Ba2SbVO6 (Fm-3m) was studied in DFT-r2SCAN (remark: doubtful), where its N(E) within ~0.4 eV of E_F equals 0.345 states/eV per atom and its DOS spin polarization near E_F equals 99.98 %.
Within DFT-PBE, a neutral Al vacancy (site 6 of 6) in Ta2NbWAl12 (Pmmm) (32-atom cell) is found to have a N(E) within ~0.4 eV of E_F of 0.247 states/eV per atom.
HfB2 (Cmmm) was studied in DFT (LDA), where its N(E) within ~0.4 eV of E_F equals 0.094 states/eV per atom.
Pb_In in indium aluminum carbide InAl3C3 (P-6m2, hexagonal) (sublattice concentration 1/4) was studied in DFT-PBE, where its N(E) within ~0.4 eV of E_F equals 0.271 states/eV per atom.